Hf2AsP [R-3m], (10-10) surface, 4.3 Å film by PBEsol → E_surf 1.4 J m⁻²
Pt5Ag [P4/mmm], (110) surface, 9.8 Å film by EAM (force field) → E_surf 2.0 J m⁻²
CuGaAl [P4/nmm, No. 129], (101)-oriented surface, 9.9 Å thin film by HSE06 (remark: doubtful: it includes the strain energy of another functional's geometry) → E_surf 1.2 J m⁻²
YNi6Ge6 [P6/mmm, No. 191], (10-11)-oriented surface, 7.7 Å thin film by PET-OMat-S (machine-learned potential) → E_surf 1.1 J m⁻²
Pt3Si [Pnma], (001) surface, 5.5 Å film by PBEsol → E_surf 2.0 J m⁻²
Na2SrO2 [P-3m1, No. 164], (11-20)-oriented surface, 7.5 Å thin film by TM (remark: doubtful: it includes the strain energy of another functional's geometry) → E_surf 1.0 J m⁻²
MgRh2Bi4 [R-3m, No. 166], (10-11)-oriented surface, 11.6 Å thin film by HISS (remark: doubtful: it includes the strain energy of another functional's geometry) → E_surf 0.7 J m⁻²
NbCo3Al2 [P4/mmm, No. 123], (101)-oriented surface, 10.6 Å thin film by MACE-MPA-0 (machine-learned potential) → E_surf 2.4 J m⁻²
VSn [P6/mmm], (10-10) surface, 12.5 Å film by PBEsol → E_surf 1.5 J m⁻²
ZrCuSi [Pnma], (001) surface, 3.6 Å film by MACE-MPA-0 (machine-learned potential) → E_surf 1.9 J m⁻²
MgZrSb [P4/nmm, No. 129], (001)-oriented surface, 14.7 Å thin film by r2SCAN+rVV10 → E_surf 0.8 J m⁻²
Mn2Zn5 [C2/c, No. 15], (110)-oriented surface, 8.6 Å thin film by HISS (remark: not the ground state; doubtful: it includes the strain energy of another functional's geometry) → E_surf 1.2 J m⁻²
PtAu4Ag4 [I4/mmm], (001) surface, 8.2 Å film by EAM (force field) → E_surf 1.1 J m⁻²
SrPd2P4 [I4/mmm], (100) surface, 6.9 Å film by r2SCAN → E_surf 0.6 J m⁻²
RuPt [P4/mmm, No. 123], (110)-oriented surface, 11.4 Å thin film by r2SCAN+rVV10 (remark: doubtful: it includes the strain energy of another functional's geometry) → E_surf 3.0 J m⁻²
Sr3Zn2Sn4 [C2/m, No. 12], (010)-oriented surface, 9.3 Å thin film by r2SCAN → E_surf 0.7 J m⁻²
Al5As2Sb3 [R3m, No. 160], (11-20)-oriented surface, 8.4 Å thin film by HSE06 → E_surf 0.6 J m⁻²
ScW [P4/nmm, No. 129], (100)-oriented surface, 11.2 Å thin film by HSE06 (remark: doubtful: it includes the strain energy of another functional's geometry) → E_surf 2.4 J m⁻²
Ga2S2Te [Cc, No. 9], (010)-oriented surface, 10.4 Å thin film by LDA (remark: doubtful: it includes the strain energy of another functional's geometry) → E_surf 0.6 J m⁻²
ScNiSn [F-43m, No. 216], (110)-oriented surface, 10.8 Å thin film by mBEEF (remark: doubtful: it includes the strain energy of another functional's geometry) → E_surf 1.3 J m⁻²
SrTa2O6 [C2/m], (010) surface, 5.8 Å film by MACE-MPA-0+D3(BJ) (machine-learned potential) → E_surf 1.0 J m⁻²
SrPdSi [P213], (001) surface, 6.5 Å film by r2SCAN → E_surf 1.1 J m⁻²
AuAg5 [P4/mmm, No. 123], (110)-oriented surface, 8.2 Å thin film by r2SCAN+SOC (remark: doubtful: it includes the strain energy of another functional's geometry) → E_surf 1.1 J m⁻²
Mg8Pd2Sn3 [Cmmm, No. 65], (100)-oriented surface, 4.3 Å thin film by PBEsol → E_surf 0.6 J m⁻²
monoclinic wolframite-type CuWO4 [P2/c], (010) surface, 11.0 Å film by r2SCAN (remark: not the ground state) → E_surf 1.0 J m⁻²
ZrPS [P4/nmm], (100) surface, 3.6 Å film by mBEEF (remark: doubtful: it includes the strain energy of another functional's geometry) → E_surf 0.6 J m⁻²
Cd4HgS4Te [Imm2, No. 44], (100)-oriented surface, 8.5 Å thin film by HSEsol (remark: doubtful: it includes the strain energy of another functional's geometry) → E_surf 0.3 J m⁻²
Ta6Nb5 [C2/m], (100) surface, 11.7 Å film by PBEsol → E_surf 2.8 J m⁻²
Fe4Co3PtNi2 [P4mm], (110) surface, 8.0 Å film by EAM (force field) → E_surf 1.9 J m⁻²
LaNbPO [P4/nmm], (100) surface, 12.0 Å film by LDA (remark: doubtful: it includes the strain energy of another functional's geometry) → E_surf 1.6 J m⁻²
Pd2Al [Pnma, No. 62], (001)-oriented surface, 11.7 Å thin film by PET-OMAD-S (machine-learned potential) → E_surf 1.8 J m⁻²
Pd3InSn2 [Cmcm, No. 63], (110)-oriented surface, 12.2 Å thin film by PET-OMAD-S (machine-learned potential) → E_surf 1.1 J m⁻²